Calculated properties

With transition-state theory on optB88-vdW//r2SCAN+rVV10, we obtain for the reaction [C4H12O3Si]* + Mo(CO)6 → [C4H12O3Si]Mo(CO)5* + CO at a full inhibitor layer of butyltrihydroxysilane (bound by Si(nBu)(OH)3 → SiC4H11O3* + ½ H2; 5.2 per nm²) on bare Mo(110) (1.54 nm² cell, gas at 10 Pa) (remark: not checked against measurements; from a constrained structure, not a true saddle; the reference layer relaxed to a lower form; with estimated vibrations) an activation energy of the reaction from the adsorbed state, from the local Arrhenius slope at 250 °C of 4.75 eV, a log10 of the first-order rate constant for reaction of the adsorbed species, in s⁻¹, at 250 °C of -36.8 and a log10 of the reactive sticking coefficient at 250 °C of -49.1.